{"formula": "VN", "sg": "Fm-3m", "case": "in shear on (110) along [1-10], other stresses relaxed", "xc": "RPBE", "remark": "in r2SCAN the structure is unstable, or nearly so, even before it's strained", "true shear stress (at 1.4% shear strain) [GPa]": 2.86, "true shear stress (at 3.5% shear strain) [GPa]": 7.13, "true shear stress (at 7% shear strain) [GPa]": 13.5, "true shear stress (at 10.5% shear strain) [GPa]": 18.6, "true shear stress (at 14% shear strain) [GPa]": 21.9, "true shear stress (at 17.5% shear strain) [GPa]": 23.6}
{"formula": "NZr", "sg": "Fm-3m", "case": "in shear on (111) along [-1-12], other stresses relaxed", "xc": "r2SCAN", "true shear stress (at 1.4% shear strain) [GPa]": 2.38, "true shear stress (at 3.5% shear strain) [GPa]": 5.87, "true shear stress (at 7% shear strain) [GPa]": 11.7, "true shear stress (at 10.5% shear strain) [GPa]": 17.1, "true shear stress (at 14% shear strain) [GPa]": 21.4, "true shear stress (at 17.5% shear strain) [GPa]": 24.6}
{"formula": "Al3Nb", "sg": "I4/mmm", "case": "D022 structure, in shear on (110) along [1-10], other stresses relaxed", "xc": "r2SCAN", "true shear stress (at 1.4% shear strain) [GPa]": 1.16, "true shear stress (at 3.5% shear strain) [GPa]": 2.90, "true shear stress (at 7% shear strain) [GPa]": 5.74, "true shear stress (at 10.5% shear strain) [GPa]": 8.38, "true shear stress (at 14% shear strain) [GPa]": 10.6, "true shear stress (at 17.5% shear strain) [GPa]": 12.3}
{"formula": "Cu6Sn5", "sg": "C2/c", "case": "η′-phase structure, axes b < c < a, β = 98°, in shear on (110) along [1-10], other stresses relaxed", "xc": "PBEsol", "true shear stress (at 1.4% shear strain) [GPa]": 0.61, "true shear stress (at 3.5% shear strain) [GPa]": 1.54, "true shear stress (at 7% shear strain) [GPa]": 2.93, "true shear stress (at 10.5% shear strain) [GPa]": 4.13, "true shear stress (at 14% shear strain) [GPa]": 5.09, "true shear stress (at 17.5% shear strain) [GPa]": 5.61}
{"formula": "GaP", "sg": "F-43m", "case": "in shear on (111) along [-1-12], other stresses relaxed", "xc": "r2SCAN", "true shear stress (at 35% shear strain) [GPa]": 13.1}
{"formula": "Ta", "sg": "Im-3m", "case": "in shear on (123) along [-1-11], other stresses relaxed", "xc": "r2SCAN", "remark": "past the first instability in r2SCAN", "true shear stress (at 17.5% shear strain) [GPa]": 6.23, "true shear stress (at 19.8% shear strain) [GPa]": 6.34, "true shear stress (at 21% shear strain) [GPa]": 6.32, "true shear stress (at 22.8% shear strain) [GPa]": 6.13, "true shear stress (at 24.5% shear strain) [GPa]": 5.68}
{"formula": "AlN", "sg": "F-43m", "case": "in shear on (111) along [11-2], other stresses relaxed", "xc": "RPBE", "true shear stress (at 1.4% shear strain) [GPa]": 1.13, "true shear stress (at 3.5% shear strain) [GPa]": 2.66, "true shear stress (at 7% shear strain) [GPa]": 4.80, "true shear stress (at 10.5% shear strain) [GPa]": 6.49, "true shear stress (at 14% shear strain) [GPa]": 7.78, "true shear stress (at 17.5% shear strain) [GPa]": 8.77}
{"formula": "InP", "sg": "F-43m", "case": "ordered alloy with Si on 1 of 8 P sites, neutral In8P7Si cell of symmetry F-43m, in shear on (111) along [11-2], other stresses relaxed", "xc": "RPBE", "true shear stress (at 1.4% shear strain) [GPa]": 0.22, "true shear stress (at 3.5% shear strain) [GPa]": 0.58, "true shear stress (at 7% shear strain) [GPa]": 1.16, "true shear stress (at 10.5% shear strain) [GPa]": 1.72, "true shear stress (at 14% shear strain) [GPa]": 2.24, "true shear stress (at 17.5% shear strain) [GPa]": 2.69}
{"formula": "In2O3", "sg": "Ia-3", "case": "bixbyite-type structure, in shear on (011) along [11-1], other stresses relaxed", "xc": "PBEsol", "true shear stress (at 1.4% shear strain) [GPa]": 0.83, "true shear stress (at 3.5% shear strain) [GPa]": 2.10, "true shear stress (at 7% shear strain) [GPa]": 4.15, "true shear stress (at 10.5% shear strain) [GPa]": 6.15, "true shear stress (at 14% shear strain) [GPa]": 8.04, "true shear stress (at 17.5% shear strain) [GPa]": 9.72}
{"formula": "HfN", "sg": "Fm-3m", "case": "in shear on (110) along [1-10], other stresses relaxed", "xc": "RPBE", "true shear stress (at 1.4% shear strain) [GPa]": 3.19, "true shear stress (at 3.5% shear strain) [GPa]": 7.71, "true shear stress (at 7% shear strain) [GPa]": 14.5}
{"formula": "Rh", "sg": "Fm-3m", "case": "in shear on (001) along [110], other stresses relaxed", "xc": "RPBE", "remark": "past the first instability in r2SCAN", "true shear stress (at 14% shear strain) [GPa]": 19.1, "true shear stress (at 17.5% shear strain) [GPa]": 20.7, "true shear stress (at 18.6% shear strain) [GPa]": 20.8, "true shear stress (at 21% shear strain) [GPa]": 20.3, "true shear stress (at 24.5% shear strain) [GPa]": 18.3}
{"formula": "GaN", "sg": "F-43m", "case": "in shear on (111) along [11-2], other stresses relaxed", "xc": "RPBE", "true shear stress (at 21% shear strain) [GPa]": 10.2, "true shear stress (at 24.5% shear strain) [GPa]": 11.2, "true shear stress (at 28% shear strain) [GPa]": 12.1, "true shear stress (at 31.5% shear strain) [GPa]": 13.0, "true shear stress (at 35% shear strain) [GPa]": 13.9, "true shear stress (at 38.5% shear strain) [GPa]": 14.8}
{"formula": "IrO2", "sg": "P4_2/mnm", "case": "rutile-type structure, in shear on (001) along [010], other stresses relaxed", "xc": "RPBE", "true shear stress (at 37.6% shear strain) [GPa]": 35.2}
{"formula": "CeO2", "sg": "Fm-3m", "case": "fluorite-type structure, in shear on (001) along [100], other stresses relaxed", "xc": "RPBE", "remark": "past the first instability in r2SCAN", "true shear stress (at 28% shear strain) [GPa]": 9.76, "true shear stress (at 31.5% shear strain) [GPa]": 10.4, "true shear stress (at 35% shear strain) [GPa]": 10.8, "true shear stress (at 38.5% shear strain) [GPa]": 11.0, "true shear stress (at 42% shear strain) [GPa]": 10.9, "true shear stress (at 45.5% shear strain) [GPa]": 10.7}